Simulation summary

When La$_2$PtAuAl$_6$ (010) (space group Cm) (6.5 Å thick layer) is calculated with PBEsol (remark: doubtful), the density of states within about 0.2 eV of the Fermi level is 0.678 states/eV per atom.
When the (100) surface of Ru2NiSi6 (space group Immm) (5.8 Å film) is calculated with r2SCAN, the density of states within about 0.2 eV of the Fermi level is 0.401 states/eV per atom.
We ran PBE+D3(BJ) on monoclinic PdTiMoS6 (space group #8) and found that its density of states within about 0.2 eV of the Fermi level is 0.205 states/eV per atom.
We ran PBE on CoCu$_2$ (100) (space group C2/m) (12.2 Å thick layer) and found that its density of states within about 0.2 eV of the Fermi level is 0.979 states/eV per atom, its spin polarisation near the Fermi level is -62.22 % and its largest spin moment on one atom is 1.572 μB.
When the (10-10) surface of NiAs-type CrTe (space group P63/mmc) (14.0 Å film) is calculated with PBEsol, the density of states within about 0.2 eV of the Fermi level is 0.680 states/eV per atom, the spin polarisation near the Fermi level is 41.90 % and the largest spin moment on one atom is 3.251 μB.
When NiFe (010) (space group Cmmm) (10.8 Å thick layer) is calculated with PBE, the density of states within about 0.2 eV of the Fermi level is 0.813 states/eV per atom, the spin polarisation near the Fermi level is -71.13 % and the largest spin moment on one atom is 2.944 μB.
When HfWO$_4$ (010) (space group Cmmm) (10.4 Å thick layer) is calculated with PBEsol, the density of states within about 0.2 eV of the Fermi level is 0.669 states/eV per atom.
We ran vdW-DF-C09 on MnP-type nickel monosilicide (001) (8.4 Å thick layer) and found that its density of states within about 0.2 eV of the Fermi level is 0.469 states/eV per atom.
We ran WC on Ti$_2$CN (11-20) (space group R-3m) (6.0 Å thick layer) and found that its density of states within about 0.2 eV of the Fermi level is 0.568 states/eV per atom.
We ran PBE on Nb$_2$CN (11-20) (space group R-3m) (4.7 Å thick layer) and found that its density of states within about 0.2 eV of the Fermi level is 0.602 states/eV per atom.
We ran PBE+D3 on the (001) surface of CuAl4 (space group C2/m) (5.9 Å film) and found that its density of states within about 0.2 eV of the Fermi level is 0.403 states/eV per atom.
We ran optB86b-vdW on ordered Sn$_{0.5}$Ge$_{0.5}$ (space group P-3m1) and found that its density of states within about 0.2 eV of the Fermi level is 0.243 states/eV per atom.